Calculations on Im-3m W(100) on Fm-3m HfN(100), fit 2 with r2SCAN+rVV10 yield a work of separation W_sep of 3.23 J/m², a shortest nearest-neighbour distance across the interface of 2.47 Å and a contact potential difference Φ(W) − Φ(HfN) of 2.01 eV.
Calculations on Nb0.5Si0.5O1.37N0.59/GaN with r2SCAN with hybrid band edges (remark: a learned potential made the glass; this method failed a lab check: barrier for electrons) yield a conduction-edge offset (barrier for electrons) of 0.707 eV.
Calculations on Fm-3m Rb2Se(111) on Fm-3m ZrO2(111), fit 2 with r2SCAN+rVV10 yield a work of separation W_sep of 0.214 J/m², a shortest nearest-neighbour distance across the interface of 2.98 Å and an interface dipole potential step ΔV of -0.565 eV.
Calculations on Ru2Si(010) deposited on Cs2ZrCl6(110) with r2SCAN+rVV10 (remark: this method failed a lab check: work of separation) yield a work of separation W_sep of 0.311 J/m².
With r2SCAN+rVV10, we obtain for Im-3m V(100) on R-3m Bi(01-12) a work of separation W_sep of 2.37 J/m², a shortest nearest-neighbour distance across the interface of 2.78 Å and a contact potential difference Φ(V) − Φ(Bi) of -0.183 eV.
Calculations on SiTa2 (I4/mcm, no. 140) with r2SCAN meta-GGA yield a work of adhesion Wad on Mg(0001) (r2SCAN) of 2.64 J/m².
With r2SCAN+rVV10, we obtain for LiZn(100) deposited on Pd4Se(110), lattice match 3 a work of separation W_sep of 3.12 J/m², a shortest nearest-neighbour distance across the interface of 2.40 Å and a contact potential difference Φ(LiZn) − Φ(Pd4Se) of -1.56 eV.
Calculations on MoP(10-10) deposited on RuO2(110) with r2SCAN+rVV10 yield a work of separation W_sep of 2.76 J/m², a shortest nearest-neighbour distance across the interface of 1.60 Å and a contact potential difference Φ(MoP) − Φ(RuO2) of -0.0528 eV.
With r2SCAN+rVV10, we obtain for P-6m2 MoP(0001) on Fd-3m CoAl2O4(111) (remark: this method failed a lab check: work of separation) a work of separation W_sep of 1.99 J/m².
With r2SCAN+rVV10, we obtain for P63/mmc Ru2B3(10-10) on R-3m Sb(0001) a work of separation W_sep of 1.49 J/m², a shortest nearest-neighbour distance across the interface of 2.25 Å and a contact potential difference Φ(Ru2B3) − Φ(Sb) of 0.842 eV.
With r2SCAN+rVV10, we obtain for cubic CdS(110) deposited on SrIn2P2(10-10) a work of separation W_sep of 0.726 J/m², a shortest nearest-neighbour distance across the interface of 2.52 Å and an interface dipole potential step ΔV of 1.13 eV.
With r2SCAN+rVV10, we obtain for BaBr2(100) deposited on Sc2O3(100) a work of separation W_sep of 0.874 J/m², a shortest nearest-neighbour distance across the interface of 2.45 Å and an interface dipole potential step ΔV of 0.557 eV.